First-principles data

| crystal | symmetry | system | functional | frequency of the lowest Γ-point optical mode (negative values denote imaginary frequencies) [1/cm] |
|---|---|---|---|---|
| MoCrS4 | P-6m2 | +2.4% biaxial strain in the (0001) plane | SevenNet-0+D3(BJ) (machine-learned potential) | 35.42 |
| beta-Sn3N4 | P63/m | +1% biaxial strain in the (0001) plane | GGA-PBEsol | 55.99 |
| Ga5N4Sb | I-4m2, no. 119 | - | PET-OMAD-S (machine-learned potential) | 19.89 |
| epsilon-TiH2 | - | - | GGA-PBEsol | 1144 |
| NaMgAlO3 | C2/c | - | MACE-MPA-0 (machine-learned potential) | -136.2 |
| θ-TaN | P-6m2, no. 187 | +3.6% uniaxial deformation along [0001] | GGA-PBE | 465.5 |
| CuPt2Co | R3m, no. 160 | - | PET-OMat-S (machine-learned potential) | 52.28 |
| SnPbO2 | P4mm, no. 99 | +1% uniaxial deformation along [001] | PBE+D3(BJ) | 96.77 |
| Ge5Si7 | P3m1 | - | PET-OMat-S (machine-learned potential) | 48.56 |
| zinc-blende GaP | F-43m, no. 216 | (110) plane strained biaxially by -2% | GFN1-xTB (tight binding) | 305.5 |
| BiInScLaO6 | Pm, no. 6 | - | MACE-MPA-0 (machine-learned potential) | -66.66 |
| Mo2Hf3N5 | R-3m, no. 166 | - | PET-OMat-S (machine-learned potential) | 83.09 |